- Sr<sub>2</sub>PdH<sub>4</sub> [I4/mmm, No. 139]: SevenNet-l3i5+D3(BJ) (machine-learned potential) cell volume per atom 14.3 Å3/atom
- Li2CdSiS2Se2 [Pm]: LDA (remark: doubtful: it includes the strain energy of another functional's geometry) formation energy per atom -0.94 eV per atom
- BaCaCu<sub>4</sub>O<sub>6</sub> [P2<sub>1</sub>/m, No. 11]: r2SCAN+rVV10 CBM effective mass 1.09 m_e
- Au<sub>5</sub>NiAs [P4/mmm, No. 123]: LDA cell volume per atom 16.9 Å3/atom
- ScAu2Zn [Fm-3m]: HSE12s cell volume per atom 17.6 Å3/atom
- LiGaS<sub>2</sub> [I-42d, No. 122]: PBE0-1/3 calculated E<sub>g</sub> (direct) 5.615 eV [experiment: LiGaS2 (Pna21): band gap = 4.15 eV]
- Y<sub>2</sub>Fe<sub>2</sub>In [Cmmm, No. 65]: PBEsol electronic density of states near the Fermi level (within about 0.2 eV) 0.954 states/eV per atom, isotropic shear modulus μ (Hill approximation) 40.95 GPa, polycrystalline Young's modulus (Hill) 106.3 GPa, Hill-averaged Poisson ratio 0.298, polycrystalline P-wave velocity 4.607 km s⁻¹, aggregate shear-wave velocity V<sub>S</sub> 2.472 km s⁻¹
- Li2CsAsI6 [R-3]: PBEsol (remark: without LO-TO splitting) highest-frequency Γ mode without LO–TO splitting 261 cm^-1
- TiZnCu₂Te₄ [No. 39]: vdW-DF2 electronic density of states near the Fermi level (within about 0.4 eV) 0.567 states/eV per atom, spin polarization around the Fermi energy 14.09 %, largest on-site spin moment 0.175 Bohr magnetons
- Al6Si5 [R-3c]: r2SCAN+D3(BJ) hole effective mass m<sub>h</sub>* harmonically averaged over directions 0.363 m_e
- InSc<sub>3</sub>O<sub>6</sub> [Cm, No. 8]: LDA (remark: doubtful: it includes the strain energy of another functional's geometry) formation energy per atom -3.34 eV per atom
- Mn<sub>2</sub>Fe<sub>5</sub>Co [P4mm, No. 99]: PBEsol+DMFT max. long-lived d moment (PM state) 2.495 Bohr magnetons, highest instantaneous on-site magnetic moment of the d electrons 2.978 Bohr magnetons